First-principles data

| compound | symmetry | case | theory | remark | reduction of the lattice thermal conductivity at 300 K [%] | added thermal resistivity at 300 K [m K/kW] |
|---|---|---|---|---|---|---|
| α-Ga2O3 | R-3c | interstitial Cu, charge +1, no free-carrier scattering, 1e20 defects/cm³, averaged over directions | HSE06 (partly with r2SCAN force constants) + T-matrix and Boltzmann transport | the same calculation in r2SCAN missed its lab check on dopants that give free carriers; the defect's scattering is probably a little low; rough, as an atom is too loosely held to be harmonic | 18 | 14 |
| diamond cubic silicon | - | point defect Rh_Si, charge state q = 0, spin S = 1/2, defect density 1×10²⁰ cm⁻³ | PBEsol (partly with r2SCAN force constants) + T-matrix and Boltzmann transport | the same calculation in r2SCAN missed its lab check; leaves out scattering by the defect's spin or reorientation; rough, as its electronic state depends on the k-points | 66 | 15 |